DFT results

## step in which adsorbed IrCl3 and adsorbed Al react to give adsorbed IrCl2 and adsorbed AlCl on Ir(111)
rev-vdW-DF2 results
Ir-Cl distance in the transition state (breaking bond): 2.35 Å
Cl-Al distance in the transition state (forming bond): 3.25 Å
magnitude of the transition state's imaginary frequency (rigid slab): 43 cm-1
net Bader charge on the adsorbate in the transition state: 0.60 e